At the r2SCAN level, the zirconium titanium germanide Zr2TiGe2 (No. 127) shows an elastic constant C11 of 239 GPa, an elastic constant C12 of 80.9 GPa, an elastic constant C13 of 85.0 GPa, an elastic constant C33 of 223 GPa, an elastic constant C44 of 112 GPa and an elastic constant C66 of 76.7 GPa. According to r2SCAN, the Ba-Sr-Rh-Pd compound Ba2Sr6RhPd (No. 225) has an elastic constant C11 of 34.3 GPa, an elastic constant C12 of 10.9 GPa and an elastic constant C44 of 10.3 GPa.